{"compound": "ZnV0.5Rh1.5O4", "space_group": "Fd-3m, No. 227", "system": "substitutionally disordered alloy", "method": "r²SCAN+U", "mean first-shell distance R for V–O pairs [Å]": 2.03, "mean first-shell distance R for Rh–O pairs [Å]": 2.05}
{"compound": "Zn0.625Ni0.375O", "space_group": "P63mc, No. 186", "system": "substitutionally disordered alloy", "method": "DFT-r2SCAN", "mean first-shell distance R for Zn–O pairs [Å]": 1.97, "mean first-shell distance R for Ni–O pairs [Å]": 1.97}